[r2SCAN] Fe3Si (Fm-3m), substitutional Rh impurity at the Fe site (RhFe) (next to 8 Fe), 1 in 24: lattice constant a = 5.653 Å, mean distance from the doped site to its 8 nearest neighbours = 2.490 Å, change in volume per atom = 1.706 %